DFT results

With PET-OMat-S (machine-learned potential), we obtain for Co5Pd3N2 (space group I4/mmm) a V/N of 12 Å³/atom.
With DFT-PBE, we obtain for the (010) face of IrO4Ti (space group P2_1/c, No. 14) (9.7 Å thin film) a γ_surf of 1.3 J/m^2.
Calculations on Mg2SSe (space group P3m1) with HSE06@PBE yield a calculated energy gap of 3.7 eV.
Calculations on the (100) face of D023 zirconium trialuminide (8.0 Å thin film) with DFT-PBEsol yield a N(E) within ~0.2 eV of EF of 0.521 states/eV per atom.
Calculations on the (001) face of rock-salt rubidium fluoride (16.8 Å thin film) with HSE06@PBE yield a calculated energy gap of 6.8 eV. As measured, bulk RbF (cubic NaCl, Fm-3m) has a band gap of 10.0 eV.
Calculations on N8Si3Zr3 (space group C2, No. 5) with GLLB-SC (remark: doubtful) yield a hole conductivity effective mass (directional harmonic mean) of 1.570 m_e.
Calculations on the W_Nb^{0} defect in NbW4 (space group I4/mmm, No. 139) (25-atom supercell, Nb-rich conditions) with DFT-PBEsol yield a defect formation enthalpy ΔHf of 0.3 eV.
With DFT-r2SCAN, we obtain for the (11-20) face of Al3As2P (space group P3m1, No. 156) (7.9 Å thin film) a calculated direct band gap of 1.760 eV.
Calculations on K2NiF4-type Rb2MgF4 (space group I4/mmm) with DFT-PBEsol yield a unit-cell edge length a of 4.054 Å and a lattice parameter c of 13.73 Å. Measurements on it find a = 4.055, c = 13.79 Å (K2NiF4 type).
With vdW-DF-cx, we obtain for a 2D slab of Ge2SbScSe5 (space group P3m1, No. 156) (1L) (remark: doubtful) an ionization energy of 4.9 eV.
Calculations on the (11-20) face of Ag2BiInLi4 (space group R3m, No. 160) (4.6 Å thin film) with DFT-PBEsol yield a N(E) within ~0.2 eV of EF of 0.321 states/eV per atom.
Calculations on the (0001) face of hexagonal niobium disilicide (11.0 Å thin film) with DFT-PBE yield a γ_surf of 2.3 J/m^2.
Calculations on the (100) face of Ga6TaY (space group I4mm, No. 107) (8.0 Å thin film) with DFT-PBE (remark: doubtful: the cells may differ in a second way, such as a distortion that only some of them made, so their differences needn't come from the stated change) yield a vacuum work function of 4.1 eV.
With DFT-r2SCAN, we obtain for the (111) face of Bi3La (space group Pm-3m, No. 221) (11.6 Å thin film) a calculated energy gap of 0.0 eV.
Calculations on Li substituting for Sn in SnPb3Te4 (space group R3m) (1 in 4) with PET-OMAD-S (machine-learned potential) yield an energy of substitution of -0.8 eV.
Calculations on the (11-20) face of AlB2P2Sb (space group P3m1, No. 156) (7.2 Å thin film) with DFT-PBE yield a mean nearest-neighbour distance of 2.056 Å, a vertical distance between the film's topmost and bottommost nuclei of 6.319 Å and a minimum distance between any two atoms of 1.909 Å.